Simulation summary

DFT (r2SCAN) predicts that Ca2Cu3AuGa4 (P-4m2) has a mean Ca Bader volume of 13.9 Å^3, a mean Cu Bader volume of 17.8 Å^3, a mean Au Bader volume of 25.0 Å^3 and a mean Ga Bader volume of 18.6 Å^3.
r²SCAN+U predicts that CrRhSnO₆ (P4₂nm) has a mean Cr Bader volume of 7.2 Å^3, a mean Rh Bader volume of 10.6 Å^3, a mean Sn Bader volume of 9.7 Å^3 and a mean O Bader volume of 11.5 Å^3.
DFT (r2SCAN) gives Hf₆MnAl₂ (P6̄2m) a mean Hf Bader volume of 18.4 Å^3, a mean Mn Bader volume of 21.2 Å^3 and a mean Al Bader volume of 23.2 Å^3.
DFT (r2SCAN) gives Zr₂PdPt (Amm2) a mean Zr Bader volume of 14.0 Å^3, a mean Pd Bader volume of 22.9 Å^3 and a mean Pt Bader volume of 25.5 Å^3.
DFT (r2SCAN) predicts that Rb₂ZnSn (Cmcm) has a mean Rb Bader volume of 34.0 Å^3, a mean Zn Bader volume of 34.0 Å^3 and a mean Sn Bader volume of 56.2 Å^3.
r²SCAN+rVV10 gives MgTc₂O₈ (P3̄m1) a mean Mg Bader volume of 4.6 Å^3, a mean Tc Bader volume of 10.8 Å^3 and a mean O Bader volume of 17.4 Å^3.
r²SCAN+rVV10 gives Cs₆TlSb₃ (P2₁/m) a mean Cs Bader volume of 41.1 Å^3, a mean Tl Bader volume of 35.1 Å^3 and a mean Sb Bader volume of 57.8 Å^3.
r²SCAN+rVV10 gives Ba2TiAs3 (Cmcm) a mean Ba Bader volume of 28.2 Å^3, a mean Ti Bader volume of 11.3 Å^3 and a mean As Bader volume of 34.0 Å^3.
r²SCAN+U predicts that Rb₃CeBr₆ (P2₁/c) has a mean Rb Bader volume of 30.3 Å^3, a mean Ce Bader volume of 21.0 Å^3 and a mean Br Bader volume of 46.7 Å^3.
r²SCAN+rVV10 gives NaLiZn₂Cl₆ (C2/c) a mean Na Bader volume of 8.7 Å^3, a mean Li Bader volume of 3.8 Å^3, a mean Zn Bader volume of 12.6 Å^3 and a mean Cl Bader volume of 31.0 Å^3.
DFT (r2SCAN) predicts that MnRhPd₁₄ (Amm2) has a mean Mn Bader volume of 10.6 Å^3, a mean Rh Bader volume of 15.4 Å^3 and a mean Pd Bader volume of 15.2 Å^3.
DFT (r2SCAN) gives NbVIr₂Ge₂ (Pm) a mean Nb Bader volume of 13.8 Å^3, a mean V Bader volume of 10.6 Å^3, a mean Ir Bader volume of 22.6 Å^3 and a mean Ge Bader volume of 16.5 Å^3.
DFT (r2SCAN) predicts that YGe₂NbO₈ (I4̄m2) has a mean Y Bader volume of 11.2 Å^3, a mean Ge Bader volume of 8.0 Å^3, a mean Nb Bader volume of 9.0 Å^3 and a mean O Bader volume of 13.3 Å^3.
r²SCAN+rVV10 gives RbTlTcBr₆ (C2/c) a mean Rb Bader volume of 29.2 Å^3, a mean Tl Bader volume of 34.4 Å^3, a mean Tc Bader volume of 13.9 Å^3 and a mean Br Bader volume of 38.5 Å^3.
DFT (r2SCAN) gives V₂CrIr₅ (Pbam) a mean V Bader volume of 8.7 Å^3, a mean Cr Bader volume of 9.6 Å^3 and a mean Ir Bader volume of 16.6 Å^3.
DFT (r2SCAN) predicts that Cu₆GaO₈Cl (Fm3̄m) has a mean Cu Bader volume of 10.1 Å^3, a mean Ga Bader volume of 7.6 Å^3, a mean Cl Bader volume of 26.9 Å^3 and a mean O Bader volume of 10.7 Å^3.
DFT (r2SCAN) gives KCeP₂S₆ (P2₁/c) a mean K Bader volume of 21.6 Å^3, a mean Ce Bader volume of 20.3 Å^3, a mean P Bader volume of 10.7 Å^3 and a mean S Bader volume of 30.3 Å^3.
DFT (r2SCAN) gives PdIrVS₄ (Imma) a mean Pd Bader volume of 19.2 Å^3, a mean Ir Bader volume of 15.6 Å^3, a mean V Bader volume of 9.5 Å^3 and a mean S Bader volume of 19.6 Å^3.
r²SCAN+rVV10 gives CsBiCdCl₆ (P312) a mean Cs Bader volume of 39.5 Å^3, a mean Bi Bader volume of 20.4 Å^3, a mean Cd Bader volume of 15.9 Å^3 and a mean Cl Bader volume of 34.3 Å^3.
DFT (r2SCAN) gives CaY₂Pd₂ (P4/mbm) a mean Ca Bader volume of 17.1 Å^3, a mean Y Bader volume of 18.7 Å^3 and a mean Pd Bader volume of 33.7 Å^3.
DFT (r2SCAN) gives Ni₅Ir₃ (P4/mmm) a mean Ni Bader volume of 10.8 Å^3 and a mean Ir Bader volume of 14.3 Å^3.
DFT (r2SCAN) predicts that Ca₃Ni₂Ga₄ (C2/m) has a mean Ca Bader volume of 14.5 Å^3, a mean Ni Bader volume of 18.9 Å^3 and a mean Ga Bader volume of 25.3 Å^3.
DFT (r2SCAN) predicts that SrMgAu₂Si (I4̄m2) has a mean Sr Bader volume of 19.2 Å^3, a mean Mg Bader volume of 6.3 Å^3, a mean Au Bader volume of 31.4 Å^3 and a mean Si Bader volume of 19.9 Å^3.
DFT (r2SCAN) gives Y3Cu8Zn (R3m) a mean Y Bader volume of 15.1 Å^3, a mean Cu Bader volume of 15.8 Å^3 and a mean Zn Bader volume of 17.1 Å^3.
DFT (r2SCAN) predicts that BaSrAgAu (F4̄3m) has a mean Ba Bader volume of 27.8 Å^3, a mean Sr Bader volume of 21.4 Å^3, a mean Ag Bader volume of 35.1 Å^3 and a mean Au Bader volume of 38.5 Å^3.
DFT (r2SCAN) predicts that K₃LiZn₂F₉ (P3̄m1) has a mean K Bader volume of 17.1 Å^3, a mean Li Bader volume of 3.0 Å^3, a mean Zn Bader volume of 7.7 Å^3 and a mean F Bader volume of 13.4 Å^3.
DFT (r2SCAN) gives KAsP₂O₈ (R3̄) a mean K Bader volume of 21.7 Å^3, a mean As Bader volume of 5.5 Å^3, a mean P Bader volume of 2.8 Å^3 and a mean O Bader volume of 15.1 Å^3.
DFT (r2SCAN) predicts that Na₂Cr₂AsS₆ (C2/m) has a mean Na Bader volume of 9.4 Å^3, a mean Cr Bader volume of 9.6 Å^3, a mean As Bader volume of 13.5 Å^3 and a mean S Bader volume of 27.3 Å^3.
DFT (r2SCAN) gives Ag₂GaGeS₄ (I4̄) a mean Ag Bader volume of 22.2 Å^3, a mean Ga Bader volume of 12.9 Å^3, a mean Ge Bader volume of 17.4 Å^3 and a mean S Bader volume of 26.5 Å^3.
DFT (r2SCAN) gives Ca₂YIrO₆ (P2₁/c) a mean Ca Bader volume of 11.9 Å^3, a mean Y Bader volume of 12.0 Å^3, a mean Ir Bader volume of 11.2 Å^3 and a mean O Bader volume of 13.5 Å^3.
r²SCAN+U+rVV10 predicts that Fe₄(C₂O₄)(PO₄)₂·2H₂O (P2₁/c) has a mean Fe Bader volume of 10.1 Å^3, a mean H Bader volume of 1.7 Å^3, a mean C Bader volume of 4.2 Å^3, a mean P Bader volume of 2.8 Å^3 and a mean O Bader volume of 14.7 Å^3.
r²SCAN+U predicts that LuNiO₃ perovskite (P2₁/c) has a mean Lu Bader volume of 11.2 Å^3, a mean Ni Bader volume of 7.3 Å^3 and a mean O Bader volume of 11.0 Å^3.